Computed values

a (311)-oriented cubic Ta₄Pt₄In₃Ga surface in No. 215 was studied in r2SCAN+rVV10 (remark: may be polar), where its surface energy equals 2.40 J/m². Within GGA-PBEsol, the (011) surface of karrooite (MgTi2O5) in Cmcm is found to have a surface energy of 0.97 J/m². hexagonal Ni₆GeSe₂ in No. 189 was studied in HSE06, where its computed band gap equals 0.00 eV. Within r2SCAN+D4, YGaSe2 in R-3m is found to have a formation energy of -1.41 eV per atom. Within BEEF-vdW, Sr2Bi2O7 in Fd-3m is found to have a formation energy of -1.72 eV per atom. triclinic Bi₃CuW₃TeO₁₆ in No. 1 was studied in HSE06, where its computed band gap equals 1.17 eV. Within r²SCAN, a (100)-oriented tau-Ni₂₀Al₃B₆ surface (spin-paired calculation) is found to have a surface energy of 2.65 J/m². Within r²SCAN, rhombohedral Ca₇GeNb₈F₄₈ in No. 160 (remark: the magnetic order is undecided) is found to have a largest atomic moment of 0.50 μB, a magnetisation of 0.08 T and a lead of parallel spins over the best other order of 0.0 meV per magnetic atom. hexagonal Tb₅ZrN₆ in No. 194 was studied in r²SCAN, where its formation energy equals -1.90 eV per atom. a (111)-oriented cubic HoPt₃ surface in No. 221 was studied in RPBE, where its adsorption energy of O by RPBE equals 0.53 eV, its adsorption energy of CO by RPBE equals -1.62 eV and its adsorption energy of O less that of CO by RPBE equals 2.15 eV. tetragonal HgBeS₂ in No. 122 was studied in G0W0 from r2SCAN, where its computed band gap by G0W0 equals 2.82 eV. Within r2SCAN+U+rVV10, trigonal MgNiO₃ in No. 163 is found to have a volume of 9.2 Å³ per atom. Within HSEsol, triclinic Ag₈CdIn₇Te₈S₇At in No. 1 is found to have a formation energy of -0.41 eV per atom. Within r²SCAN, a H interstitial in tetragonal Lu₅Pd₂Cu₂ in No. 139 is found to have a change of the cell's net moment with one H atom added of 0.00 μB. Within r2SCAN+D4, Bi2SeS2 in P21/m is found to have a net magnetic moment of 0.00 μB per atom. a (112)-oriented orthorhombic ordered LaGe₀.₅Si₁.₅ surface in No. 44 was studied in RPBE (remark: on the Si side of (112), next to La and Si), where its barrier to splitting gaseous N2 in RPBE equals 1.48 eV. Within r²SCAN, HoCo2Ga in Pmma (remark: 4f moments left out; the magnetic order is undecided) is found to have a net magnetic moment of 0.00 μB per atom. trigonal CsPt₃IrTe₂S₆ in No. 164 was studied in r2SCAN+rVV10, where its density equals 6.28 g/cm³, its energy above competing phases equals 35 meV/atom and its cohesive energy equals 4.41 eV/atom. Within r2SCAN+rVV10, tetragonal NbPdTe₄ in No. 124 is found to have a volume of 25.3 Å³ per atom. Within HSE06, orthorhombic Cu₂SiO₃ in No. 62 is found to have a computed band gap of 2.94 eV. La47RuAl16 in I4/mmm was studied in GGA-PBEsol, where its shear modulus equals 23 GPa and its Young's modulus equals 59 GPa. rhombohedral KZr₃O₂N₂ in No. 166 was studied in r²SCAN, where its density equals 5.89 g/cm³, its energy above competing phases equals 60 meV/atom, its cohesive energy equals 6.47 eV/atom and its states at Fermi level equals 0.31 per eV per atom. Within DD-r2SCANH with spin-orbit coupling, triclinic Li₄HgCdSn₂S₈ in No. 1 is found to have a computed band gap of 3.59 eV. Within r2SCAN+rVV10, a (111)-oriented monoclinic Ca₂MgCdS₄ surface in No. 10 is found to have a surface energy of 0.58 J/m². Within r2SCAN+D4, the (011) surface of B2TeO6 in P21/c is found to have an ionization potential of 8.29 eV. rhombohedral Sr₄HfO₆ in No. 167 was studied in HSE06, where its computed least direct gap equals 5.37 eV and its computed band gap with spin-orbit coupling equals 5.31 eV. Within r²SCAN, a (001)-oriented monoclinic SrNdAlGeO₆ surface in No. 11 is found to have a surface energy of 1.35 J/m². tetragonal InPaO₄ in No. 88 was studied in HSE06, where its computed band gap equals 4.64 eV. Lu2SCl4 in Pnna was studied in r²SCAN, where its density equals 3.75 g/cm³, its energy above competing phases equals 13 meV/atom and its cohesive energy equals 4.90 eV/atom. Within HSE06, hexagonal KNbO₂ in No. 189 is found to have a computed least direct gap of 1.89 eV and a computed band gap with spin-orbit coupling of 1.84 eV. Within r²SCAN, orthorhombic LiHf₃NiPd₂AlSn₂ in No. 44 is found to have a shear modulus of 72 GPa and a Young's modulus of 184 GPa. Within r2SCAN+rVV10, rhombohedral KBa₄Sr₃Bi₃Te₃ in No. 146 is found to have a volume of 39.2 Å³ per atom.